Within r²SCAN, ScMnSi [P-62m] (remark: without LO-TO splitting) is found to have a highest-frequency Γ mode without LO–TO splitting of 366 cm^-1.
Negative charge carriers (e⁻) in SrP₃ [C2/m] was studied in r2SCAN + SOC (remark: The undoped crystal's own electrons and holes change the coefficient by 10 μV/K or more up to 10¹⁸ per cm³ at 600 K and up to 10¹⁹ at 900 K, and the second set's often at heavier doping and lower temperature too. Those values hang on the gap, and on giving electrons and holes the same relaxation time. r2SCAN usually makes a gap too narrow. HSE06 gives these bands a gap of 0.96 eV), where its maximum S²σ/τ at 300 K for abs(S) ≥ 100 μV/K equals 7.6 ×10¹⁰ W/(m K² s).
Within r²SCAN, K2ZnP2O7 [P42/mnm] is found to have an average phonon frequency of the K atoms of 136 cm^-1, an average phonon frequency of the Zn atoms of 185 cm^-1, an average phonon frequency of the P atoms of 632 cm^-1 and an average phonon frequency of the O atoms of 505 cm^-1.
Within HSE06 + SOC, negative charge carriers (e⁻) in AgPF₆ [Fm3̄m] is found to have a peak thermoelectric power factor per relaxation time at 300 K of 3.3 ×10¹⁰ W/(m K² s), a peak thermoelectric power factor per relaxation time at 600 K of 9.3 ×10¹⁰ W/(m K² s) and a peak thermoelectric power factor per relaxation time at 900 K of 17 ×10¹⁰ W/(m K² s).
BiZrSc [P4/nmm] was studied in PBEsol + SOC, where its ω_p equals 3.3 eV, its ⟨v_F²⟩^(1/2) equals 0.33 ×10⁶ m/s, its N_↑(E_F) + N_↓(E_F) equals 0.94 per eV per atom, its λ_ep equals 0.47, its transport EPC parameter equals 0.49 and its λ_tr-weighted median phonon energy equals 15 meV.
PtS₂ [R3̄m] was studied in r2SCAN+rVV10 and r2SCAN, where its band center of the strongest IR absorption equals 318 cm^-1, its integrated IR intensity (strongest peak) equals 313 km/mol, its IR intensity summed over all modes equals 313 km/mol and its highest polar LO phonon frequency equals 333 cm^-1.
Within r²SCAN, Cu2MgSnSe4 [I-42m] is found to have a nearest-neighbour bond length d(Cu–Se) of 2.42 Å, a nearest-neighbour bond length d(Mg–Se) of 2.58 Å and a nearest-neighbour bond length d(Sn–Se) of 2.58 Å.
Within HSE06 + SOC, negative charge carriers (e⁻) in Ge₃TeSe₂ [P3m1] is found to have a Seebeck coefficient α for a doping density of 1e+18/cm³ at 600 K of -470 uV/K, a Seebeck coefficient α for a doping density of 1e+19/cm³ at 600 K of -314 uV/K, a Seebeck coefficient α for a doping density of 1e+20/cm³ at 600 K of -143 uV/K and a Seebeck coefficient α for a doping density of 1e+21/cm³ at 600 K of -71 uV/K.
Zn₂MnBa₂As₂O₂ [I4/mmm] was studied in r²SCAN, where its combined compliance S11 + S12 (0 K) equals 6.10 1/TPa, its s13(0 K) equals -2.94 1/TPa and its s33(0 K) equals 15.6 1/TPa.
filled skutterudite Os₄CeP₁₂ (at a temperature of 600 K) was studied in r²SCAN, where its phononic part of the thermal conductivity equals 8.7 W/m·K, its lattice contribution to thermal conductivity in the isotopically pure limit equals 8.7 W/m·K, its κ_lat (grain size 100 nm) equals 4.9 W/m·K, its phonon thermal diffusivity D_ph equals 3.4 mm²/s, its constant-volume heat capacity equals 2.54 MJ/(m³ K) and its specific-heat-weighted anharmonic phonon linewidth in percent of frequency equals 0.85.
Mo₃CsBr₃Cl₄ [P3̄1c] was studied in r2SCAN+U+rVV10 (remark: without LO-TO splitting), where its highest-frequency Γ mode without LO–TO splitting equals 369 cm^-1.
Negative charge carriers (e⁻) in Mg₃SnC₄O₁₂ [R32] was studied in r2SCAN + SOC, where its Seebeck coefficient α for a doping density of 1e+18/cm³ at 900 K equals -758 uV/K, its Seebeck coefficient α for a doping density of 1e+19/cm³ at 900 K equals -559 uV/K, its Seebeck coefficient α for a doping density of 1e+20/cm³ at 900 K equals -362 uV/K and its Seebeck coefficient α for a doping density of 1e+21/cm³ at 900 K equals -171 uV/K.
Within r2SCAN+rVV10, NaCsS [P4/nmm] (at a temperature of 300 K) is found to have an a-axis κ_ph within one 100 nm crystallite of 1.5 W/m·K, a lattice thermal conductivity κ_L of an individual 100 nm crystallite along the b axis of 1.5 W/m·K and a κ_L along c in a single 100 nm grain of 0.92 W/m·K.
Within r2SCAN+rVV10 and HSE06, CoK₆Se₄ [P6₃mc] is found to have a max. longitudinal piezo coefficient e of 0.41 C/m², a piezoelectric coefficient d_33 maximized over crystal orientation of 26.5 pC/N, a largest shear piezoelectric modulus d of 29.0 pC/N, a magnitude of d_h of 6.0 pC/N, a longitudinal piezoelectric g constant maximised over direction of 355 mV m/N and a max. coupling kt² of 9.0 %.
Within r²SCAN, TeO₃ [P6₃22] (remark: signs depend on the cell's orientation) is found to have a piezoelectric coefficient d14 of 7.0 pC/N.
SnGe₃O₈ [Immm] was studied in r²SCAN, where its vibrational Helmholtz energy A_vib at 50 K equals 80 meV per atom, its vibrational Helmholtz energy A_vib at 100 K equals 79 meV per atom, its vibrational Helmholtz energy A_vib at 200 K equals 73 meV per atom, its vibrational Helmholtz energy A_vib at 298 K equals 61 meV per atom, its vibrational Helmholtz energy A_vib at 600 K equals -9 meV per atom and its vibrational Helmholtz energy A_vib at 1000 K equals -156 meV per atom.